the reaction Ru(CH3)(CO)2* → Ru(CH3)(CO)* + CO* on Ru(0001) by optB88-vdW//rev-vdW-DF2 (remark: the same calculation in rev-vdW-DF2 missed its lab check) → activation energy from the adsorbed reactant 0.24 eV